DFT results

We ran VASP (PBE) on Au deposited on strained Pd(100) (ε = −2%) at 350 K with a flux of 0.1 ML/s and found that its surface diffusion barrier on terraces is 0.552 eV, its step-down barrier E<sub>down</sub> is 0.488 eV, its log10(island count per cm2) is 12.33, its bare area fraction of the seed at θ = 1 ML is 1.91 % and its atoms entering the seed layer via the exchange mechanism is 0.0 %.

When Pd/Pd(100) (ε = −2%, T = 450 K, F = 0.1 ML/s) is calculated with DFT-PBE, the surface diffusion barrier on terraces is 0.703 eV.

When Cu/Cu(100) (ε = +2%, T = 345 K, F = 0.1 ML/s) is calculated with VASP (PBE), the surface diffusion barrier on terraces is 0.575 eV, the step-down barrier E<sub>down</sub> is 0.671 eV, the log10(island count per cm2) is 12.66, the bare area fraction of the seed at θ = 1 ML is 25.9 % and the atoms entering the seed layer via the exchange mechanism is 0.0 %.

When Cu on Pd(100), at 330 K and 0.3 ML/s is calculated with VASP (PBE), the surface diffusion barrier on terraces is 0.666 eV, the step-down barrier E<sub>down</sub> is 0.515 eV, the log10(island count per cm2) is 13.26, the bare area fraction of the seed at θ = 1 ML is 6.85 % and the atoms entering the seed layer via the exchange mechanism is 0.0 %.